Computed values

According to rev-vdW-DF2, SiH adsorbed on Ru(0001) with an F precoverage of 11.8 nm⁻² (1.02 nm² cell) (remark: this method missed its lab check on clean surfaces; an adsorbed state may be short-lived) has an energy of formation from SiH4(g) and H2(g) of -0.45 eV and a change in adsorbate binding energy from the clean surface (positive = weakened, negative = strengthened) of 1.19 eV.
At the r²SCAN+rVV10//rev-vdW-DF2 level, CCHCH(O)CCC_ads on molybdenum (110) (remark: the same calculation in rev-vdW-DF2 missed its lab check) shows a formation energy w.r.t. CH4(g) + H2O(g) + H2(g) of 6.12 eV.
At the r²SCAN level, F_i in amorphous InGaZnO4 with a low mass density of 5.24 g/cm³ (at a site where it rests at charge -1 as a fluoride ion, with F bonded to Ga at 1.85 Å, Zn at 2.17 Å, Fermi level at the conduction band minimum, against ½F2) (remark: a learned potential made the glass; not checked against measurements; one site in one model) shows a ΔEf (charge -1) of -3.61 eV.
At the RPBE//rev-vdW-DF2 level, CH2CCCHCHCHCO_ads on rhodium (211) (remark: the same calculation in rev-vdW-DF2 missed its lab check) shows a formation energy w.r.t. CH4(g) + H2O(g) + H2(g) of 9.34 eV.